Calculated properties

Calculations on the reaction Zn(CH3)2(g) → ZnCH3* + CH3* (dissociative adsorption; ZnCH3 goes to the P atom and CH3 to the In atom) at two bonded surface atoms (bare In and bare P) on clean (2×2)-reconstructed InP(111)A surface (surface supercell of 1.80 nm²) with transition-state theory on ωB97M-V//r²SCAN+rVV10 (remark: r2SCAN+rVV10 missed its lab check on barriers) yield a log10 of the rate of crossing the barrier in s⁻¹ (from the gas at 1 Torr, per free site, 400 °C) of 4.2, a log10 of the rate of crossing the barrier in s⁻¹ (from the gas at 1 Torr, per free site, 550 °C) of 3.8, a log10 of the rate of crossing the barrier in s⁻¹ (from the gas at 1 Torr, per free site, 700 °C) of 3.5, a log10 of the rate constant of crossing the barrier in s⁻¹ (from the adsorbed state, 400 °C) of 11.3, a log10 of the rate constant of crossing the barrier in s⁻¹ (from the adsorbed state, 550 °C) of 11.5 and a log10 of the rate constant of crossing the barrier in s⁻¹ (from the adsorbed state, 700 °C) of 11.6.

With r²SCAN with half a core hole, we obtain for an O atom (neighbours In at 2.11 Å (which has 5 O), In at 2.14 Å (5 O), In at 2.33 Å (6 O), In at 2.39 Å (6 O); 2.53 Å from the defect) at an O vacancy (charge +2; the missing O was bonded to 3 In; nearest metals In at 2.3 Å, In at 2.3 Å, In at 2.6 Å, In at 3.0 Å and In at 3.5 Å) in amorphous In2O3 (remark: such values missed their lab check; a learned potential made the glass; includes a lasting rearrangement of the glass) a shift of the onset of the O K-edge absorption (relative to the same atom without the defect) of -0.58 eV and a shift of the centroid of the O K-edge absorption (relative to the same atom without the defect) of 0.05 eV.

With DD-PBE0 on HSE06 geometries, we obtain for Si-site vanadium neighboring a H interstitial in 4H-SiC (4H polytype, charge -2, spin 1, on the quasi-cubic site of Si, about Cs symmetry, nucleus: Si with 4 C at 1.83 to 1.93 Å and 1 H at 1.87 Å, 2.94 Å from the atom with the most spin, mean of 2 alike) a net spin on the atom (in its Voronoi cell) of 0.011 electrons.

Calculations on a C interstitial in NiSi2 in Fm-3m (lowest-energy site, C coordinated by 3 Si and 1 Ni, C from CH4 with H2 as by-product) with PBEsol on rescaled r²SCAN geometries (remark: not checked against measurements) yield a solution energy (without zero-point energy) of 4.69 eV and a solution energy (with zero-point energy from r2SCAN) of 4.16 eV.

Calculations on the reaction O-Y(MeCp)2* + O3 → O-Y(MeCp)(MeCpO3)* (oxidant's insertion; following O-H* + Y(MeCp)3 → O-Y(MeCp)2* + MeCpH; the grafted Y is bonded to one O and one OH of the surface) on α-cristobalite SiO2(101) with 4.9 single silanols per nm² (1.63 nm² cell) with r²SCAN+rVV10 yield a length of the new C-O bond in the product (shorter of two) of 1.45 Å and a length of the new C-O bond in the product (longer of two) of 1.47 Å.

With rev-vdW-DF2 with spin-orbit coupling, we obtain for a bilayer of GaSe-type GaInS2 (S-Ga-In-S from the bottom) on SnSe2 in AbC BccB stacking (sites lettered from the bottom, anions in capitals, strained to a common lattice) (remark: not checked against measurements) a valence band maximum relative to the vacuum above (at Γ) of -6.180 eV, a share of the valence band maximum on layer 1 from the bottom of 100 %, a share of the valence band maximum on layer 2 from the bottom of 0.00 %, a conduction band minimum relative to the vacuum above (at M) of -5.638 eV, a share of the conduction band minimum on layer 1 from the bottom of 96 % and a share of the conduction band minimum on layer 2 from the bottom of 4 %.

With PBEsol on HSE06 geometries, we obtain for the N-N pair (N_O–N_O) in A-type La2O3 (charge +2, spin 1, on the O site with 6 La at a mean 2.73 Å and the O site with 4 La at a mean 2.39 Å, about Cs symmetry, nucleus: La with 5 O at 2.28 to 2.66 Å and 2 N at 2.47 to 3.04 Å, 3.04 Å from the atom with the most spin, mean of 2 alike) a net spin on the atom (in its Voronoi cell) of 0.062 electrons.

Calculations on the Ca-vacancy pair (Ca_Zr–V_O) in m-ZrO2 (charge +1, spin 1/2, on the O site with 3 Zr at a mean 2.09 Å, about C1 symmetry, nucleus: Zr with 7 O at 2.03 to 2.27 Å, 2.15 Å from the atom with the most spin) with HSE06 (remark: this charge is never the stable one) yield a quadrupole coupling eQVzz/h of ⁹¹Zr of -14.1 MHz, a field-gradient asymmetry η of 0.28, a net spin on the atom (in its Voronoi cell) of -0.012 electrons, a net s spin on the atom (in its PAW sphere) of -0.003 electrons, a net p spin on the atom (in its PAW sphere) of -0.001 electrons and a net d spin on the atom (in its PAW sphere) of -0.010 electrons.

Calculations on a Ga atom (bonded to 4 O; 3.63 Å from the defect) at interstitial H (charge -1; as H on metal; nearest metals Ga at 1.6 Å, Zn at 1.9 Å, Ga at 3.0 Å, Ga at 3.3 Å and Ga at 3.6 Å) in a-GaZnO (Ga:Zn = 2:1) with HSE06 on r²SCAN geometries (remark: such values missed their lab check; a learned potential made the glass; usually not the lowest form at this charge; includes a lasting rearrangement of the glass) yield a quadrupole coupling C_Q of ⁷¹Ga of 11.9 MHz.

With HISS, we obtain for Cl_i in low-density a-InGaZnO4 (ρ = 4.75 g/cm³) (site where it sits as a chloride ion in charge state -1, Cl bonded to Zn at 2.36 Å and In at 2.50 Å, E_F at the CBM, relative to ½Cl2) (remark: a learned potential made the glass; not checked against measurements; one site in one model) a formation energy (charge -1) of -3.08 eV.

Calculations on the Ga-La pair (Ga_Al–La_Al) in alpha-Al2O3 in R-3c (charge +1, spin 1/2, about C1 symmetry, nucleus: Al with 6 O at 1.79 to 2.04 Å, 2.0 Å from the atom with the most spin) with HSE06 (remark: the isotropic part lacks core polarization) yield a principal ²⁷Al hyperfine value (smallest in size) of -11.3 MHz, a principal ²⁷Al hyperfine value (middle in size) of -12.8 MHz and a principal ²⁷Al hyperfine value (largest in size) of -13.6 MHz.

Calculations on the reaction HCOOH* → HCOO* + H* on Ir(111) precovered with 1.9 acac per nm² (1.61 nm² cell, acac: acetylacetonate) with harmonic transition-state theory on optB88-vdW//rev-vdW-DF2 (remark: the same calculation in rev-vdW-DF2 missed its lab check on clean surfaces' barriers; any barrier to entering the layer is left out) yield a log10 of the reaction probability per collision from the gas (300 °C, if the layer doesn't block it) of 0.0.

With HSE06, we obtain for Zr-site Fe in Pb2ZrTiO6 in R3m (remark: less sure for a partly filled d or f shell; the host's gap is unsure; this method missed its lab check) a transition level above valence band (+1/-1) of 0.44 eV, a transition level below conduction band (+1/-1) of 3.48 eV, a transition level above valence band (-1/-2) of 2.44 eV and a transition level below conduction band (-1/-2) of 1.48 eV.

With LAK on r²SCAN geometries, we obtain for an H atom (neighbours Ga at 1.63 Å (which has 3 O), In at 2.27 Å (5 O); nearest O at 2.63 and 2.65 Å) at an O vacancy holding one H (charge 0; as H on metal; the missing O was bonded to 3 Ga; nearest metals Ga at 1.6 Å, Ga at 1.9 Å, Ga at 2.3 Å, In at 3.3 Å and In at 3.7 Å) in a-InGaO (In:Ga = 1:2) (remark: a learned potential made the glass; it may ionize in a larger cell; this form is never the stable one in HSE06) a net s spin on the atom (in its PAW sphere) of 0.042 electrons.

With PBEsol, we obtain for monoclinic (P21/c) Hf0.5Zr0.5O2 with Si on 3.12% of the cation sites and Ce on 3.12% of the cation sites (stress-free, one quasi-random Hf15Zr15SiCeO64 cell) (remark: not checked against measurements) a theoretical band gap (counting any defect levels) of 2.20 eV.

Calculations on single Al atom on freestanding pristine monolayer 1T-ZrS2 with rev-vdW-DF2 on r²SCAN+rVV10 geometries (remark: the same calculation in r2SCAN+rVV10 missed its lab check) yield a binding energy (at its deepest site, against the free atom, positive if bound) of 2.67 eV.

Calculations on cyclo[CCCHCHCH] adsorbed on Al/Cu-terminated θ-CuAl2(101) with optB88-vdW//rev-vdW-DF2 (remark: the same calculation in rev-vdW-DF2 missed its lab check) yield a formation energy (against CH4(g) and H2(g)) of 6.16 eV.

Calculations on cleavage of SiH2I2* into SiH2I* + I* on a tetragonal WSi2(112) slab terminated by Si and pre-covered by 4.8 CH3 per nm² (A = 1.24 nm²) with harmonic transition-state theory on r²SCAN+rVV10//rev-vdW-DF2 (remark: the same calculation in rev-vdW-DF2 missed its lab check on clean surfaces' barriers; the surface itself rearranges; the barrier may be too high, as the path starts above the reactants' lowest state; the layer rearranges into a higher form than its reference, and a lower one may exist) yield a log10 of the backward rate constant in s⁻¹ (300 °C, per site at unit coverages) of -0.8.

With HSE06, we obtain for In-site Be in In3AlAs4 in P-43m (atomically ordered alloy) a distance from the Be atom to its nearest neighbour, As (charge -1) of 2.31 Å and a displacement of the Be atom from the lattice site (charge -1) of 0.01 Å.

Calculations on near-interfacial O_i defect in an a-HfO2/a-In2O3 stack (in amorphous In2O3, 5.0 Å away from interface 2, relaxed coordination 2 × In + 1 × O in charge state +2 and 3 × In in charge state -2) with r2SCAN (remark: one site in one model; one charge is only metastable; the glass itself may hold the carrier; the defect moves or rebonds away from this site; its depth differs with its charge; the same calculation in HSE06 missed its lab check) yield a transition level above valence band of amorphous In2O3 (+2/+1) of 1.13 eV.

With r²SCAN+rVV10, we obtain for (Li, P) co-doped layered hexagonal GaN with 8.33% Li and 8.33% P on the cation sites, layers held flat (cell and ions relaxed to zero stress, single Ga40Li4P4N48 SQS cell) an effective coordination number of Ga of 3.7, a mean bond length of Ga of 1.947 Å, an effective coordination number of Li of 3.6, a mean bond length of Li of 2.013 Å, an effective coordination number of P of 3.8 and a mean bond length of P of 1.704 Å.

With PBEsol on r²SCAN+rVV10 geometries, we obtain for a t-Hf0.5Zr0.5O2 (101) slab in vacuum (P42/nmc, 6 cation layers) (indexed on a 3.6 × 3.6 × 5.2 Å cell, Hf/Zr in alternating planes, bare, 2 Nd_Hf + 1 V_O per 45 Å² cell, dopants in the middle layers) (remark: not checked against measurements; includes the doped film's leaving its phase) a solution energy (taking up hexagonal Nd2O3 and giving off monoclinic HfO2) of -0.525 eV per Nd and a magnitude of the change on doping in the vacuum-level step of 0.38 eV.

With RPBE ΔSCF on r²SCAN+rVV10 geometries, we obtain for a surface Co atom (bonded to 9 Co, and to C and O of the adsorbate; 0.1 Å above the adsorbate-free surface's top heavy atom) beside intact adsorbed butanal on clean Co(0001) (surface concentration Γ = 1.19 nm⁻²) (remark: its lab check passed, but had no case like this; about the mean of a spin-split line) a core-level Co 2p3/2 binding-energy shift (relative to the substrate's own line) of 0.00 eV.

Calculations on O_i near the interfaces of the ZrO2/SiO2/Si(001) stack (1.5 Å into the amorphous SiO2 from interface 3, the second interface of SiO2 with ZrO2, bonded to 1 O + 1 Si at charge 0, bonded to 2 Si at charge -2) with HISS (remark: one site in one model; a metastable level in HSE06; not converged with the cell's size; the same calculation in HSE06 missed its lab check) yield a transition level above valence band of Si (0/-1) of 0.04 eV.